DFT results

| Compound | Symmetry | Case | Method | Result | measured |
|---|---|---|---|---|---|
| monoclinic NaScAs2O7 | C2 | gap: G0W0 | the Bethe-Salpeter equation (on r2SCAN's bands) | lowest singlet exciton binding energy from the Bethe–Salpeter equation 1.076 eV; E(first bright exciton) − E(S1) 0.000 meV; energy difference ΔE between the first non-dark singlet state and the lowest singlet state 0.000 meV; total oscillator strength of the lowest bright exciton 0.28 per nm³; lowest bright exciton oscillator strength for optimally polarised light 0.8 per nm³; exciton singlet–triplet splitting 325.3 meV | - |
| CsYSe2 | R-3m | - | the Bethe-Salpeter equation (on r2SCAN's bands) | lowest singlet exciton binding energy from the Bethe–Salpeter equation 0.359 eV; E(first bright exciton) − E(S1) 0.000 meV; energy difference ΔE between the first non-dark singlet state and the lowest singlet state 0.000 meV; total oscillator strength of the lowest bright exciton 0.43 per nm³; lowest bright exciton oscillator strength for optimally polarised light 0.6 per nm³; exciton singlet–triplet splitting 93.7 meV | - |
| tetragonal Hg3Cl2 | I4/mmm | - | the Bethe-Salpeter equation (on r2SCAN's bands) | lowest singlet exciton binding energy from the Bethe–Salpeter equation 0.362 eV; energy difference ΔE between the first non-dark singlet state and the lowest singlet state 17 meV | - |
| rhombohedral NaOCN | R3m | - | the Bethe-Salpeter equation (on r2SCAN's bands) | lowest singlet exciton binding energy from the Bethe–Salpeter equation 2.388 eV; E(first bright exciton) − E(S1) 390 meV; total oscillator strength of the lowest bright exciton 0.42 per nm³; exciton singlet–triplet splitting 1043.9 meV | - |
| rhombohedral CdCl2 | R-3m | - | the Bethe-Salpeter equation (on r2SCAN's bands) | lowest singlet exciton binding energy from the Bethe–Salpeter equation 0.627 eV; E(first bright exciton) − E(S1) 143 meV; total oscillator strength of the lowest bright exciton 0.89 per nm³; lowest bright exciton oscillator strength for optimally polarised light 2.7 per nm³; exciton singlet–triplet splitting 178.1 meV | exciton binding energy = 0.5 eV |
| monoclinic NbO2Br | P21/m | - | the Bethe-Salpeter equation (on r2SCAN's bands) | lowest singlet exciton binding energy from the Bethe–Salpeter equation 0.315 eV | - |
| YCuCl4 | I41/a | - | the Bethe-Salpeter equation (on r2SCAN's bands) | lowest singlet exciton binding energy from the Bethe–Salpeter equation 0.757 eV; E(first bright exciton) − E(S1) 0.000 meV; total oscillator strength of the lowest bright exciton 0.16 per nm³; lowest bright exciton oscillator strength for optimally polarised light 0.5 per nm³; exciton singlet–triplet splitting 104.6 meV | - |
| kaolinite Al2Si2O5(OH)4 | - | gap: G0W0 | the Bethe-Salpeter equation (on r2SCAN's bands) | lowest singlet exciton binding energy from the Bethe–Salpeter equation 0.911 eV; E(first bright exciton) − E(S1) 0.000 meV; energy difference ΔE between the first non-dark singlet state and the lowest singlet state 0.000 meV; total oscillator strength of the lowest bright exciton 0.20 per nm³; lowest bright exciton oscillator strength for optimally polarised light 0.6 per nm³; exciton singlet–triplet splitting 114.7 meV | - |
| Cs2KZnH5 | I4/mcm | - | the Bethe-Salpeter equation (on r2SCAN's bands) | lowest singlet exciton binding energy from the Bethe–Salpeter equation 0.606 eV; E(first bright exciton) − E(S1) 0.000 meV; total oscillator strength of the lowest bright exciton 0.27 per nm³; lowest bright exciton oscillator strength for optimally polarised light 0.8 per nm³ | - |
| orthorhombic CuNH2 | Cmcm | - | the Bethe-Salpeter equation (on r2SCAN's bands) | lowest singlet exciton binding energy from the Bethe–Salpeter equation 0.719 eV; E(first bright exciton) − E(S1) 48 meV; energy difference ΔE between the first non-dark singlet state and the lowest singlet state 48 meV; total oscillator strength of the lowest bright exciton 2.88 per nm³; lowest bright exciton oscillator strength for optimally polarised light 8.6 per nm³; exciton singlet–triplet splitting 254.0 meV | - |
| cubic K3VS4 | I-43m | gap: G0W0 | the Bethe-Salpeter equation (on r2SCAN's bands) | lowest singlet exciton binding energy from the Bethe–Salpeter equation 1.067 eV; energy difference ΔE between the lowest bright exciton and the lowest singlet state 186 meV; total oscillator strength of the lowest bright exciton 0.88 per nm³; lowest bright exciton oscillator strength for optimally polarised light 0.9 per nm³; exciton singlet–triplet splitting 230.4 meV | - |
| orthorhombic K3InBr2Cl2 | Cmmm | - | the Bethe-Salpeter equation (on r2SCAN's bands) | lowest singlet exciton binding energy from the Bethe–Salpeter equation 0.871 eV; E(first bright exciton) − E(S1) 0.000 meV; energy difference ΔE between the first non-dark singlet state and the lowest singlet state 0.000 meV; exciton singlet–triplet splitting 1053.4 meV | - |
| SeO2 | Ama2 | - | the Bethe-Salpeter equation (on r2SCAN's bands) | lowest singlet exciton binding energy from the Bethe–Salpeter equation 1.146 eV; E(first bright exciton) − E(S1) 0.000 meV; energy difference ΔE between the first non-dark singlet state and the lowest singlet state 0.000 meV; total oscillator strength of the lowest bright exciton 3.60 per nm³; lowest bright exciton oscillator strength for optimally polarised light 10.8 per nm³; exciton singlet–triplet splitting 448.6 meV | - |
| trigonal GaNH2 | P3m1 | - | the Bethe-Salpeter equation (on r2SCAN's bands) | lowest singlet exciton binding energy from the Bethe–Salpeter equation 0.312 eV; E(first bright exciton) − E(S1) 0.000 meV; total oscillator strength of the lowest bright exciton 1.86 per nm³ | - |
| rhombohedral CoScO3 | R3c | - | the Bethe-Salpeter equation (on r2SCAN's bands) | lowest singlet exciton binding energy from the Bethe–Salpeter equation 0.725 eV; energy difference ΔE between the lowest bright exciton and the lowest singlet state 340 meV; total oscillator strength of the lowest bright exciton 0.31 per nm³; lowest bright exciton oscillator strength for optimally polarised light 0.5 per nm³; exciton singlet–triplet splitting 501.9 meV | - |
| PbV2O6 | C2/m | - | the Bethe-Salpeter equation (on r2SCAN's bands) | lowest singlet exciton binding energy from the Bethe–Salpeter equation 0.277 eV; E(first bright exciton) − E(S1) 0.000 meV; total oscillator strength of the lowest bright exciton 0.17 per nm³; lowest bright exciton oscillator strength for optimally polarised light 0.5 per nm³ | - |